DFT results

Q: What does r²SCAN give for InAs in F-43m (under a constant hydrostatic tension of 2 GPa, in shear on (111) along [11-2], other stresses relaxed, stress and strain counted from the hydrostatic state)?
A: The bond distance r_In–As (bond with the largest elongation, shear strain 38.5%) is 2.770 Å, the bond distance r_In–As (bond with the largest elongation, shear strain 42%) is 2.782 Å, the bond distance r_In–As (bond with the largest elongation, shear strain 45.5%) is 2.792 Å and the bond distance r_In–As (bond with the largest elongation, shear strain 49%) is 2.803 Å.